DFT results

With HSE06, we obtain for Bi on the Ga site in wurtzite GaN (P6_3mc) (electrically neutral) a smallest eigenvalue of the on-site force-constant matrix of Bi of 18.3 eV/Å², an intermediate principal on-site spring constant k_mid of bismuth of 19.1 eV/Å² and an on-site force constant of Bi along the stiffest direction of 19.1 eV/Å².
With r²SCAN, we obtain for Bi on the Si site in 4H-SiC (P6_3mc) (4H, hexagonal Si site, charge state +1) a smallest eigenvalue of the on-site force-constant matrix of Bi of 27.4 eV/Å², an intermediate principal on-site spring constant k_mid of bismuth of 28.2 eV/Å² and an on-site force constant of Bi along the stiffest direction of 28.2 eV/Å².
With r²SCAN, we obtain for substitutional Bi in diamond-cubic Ge (charge state +1) an onsite force constant Φii of the bismuth atom along any direction of 10.9 eV/Å².
With HSE06, we obtain for Bi on the Al site in w-AlN (electrically neutral) a smallest eigenvalue of the on-site force-constant matrix of Bi of 19.2 eV/Å², an intermediate principal on-site spring constant k_mid of bismuth of 20.7 eV/Å² and an on-site force constant of Bi along the stiffest direction of 20.7 eV/Å².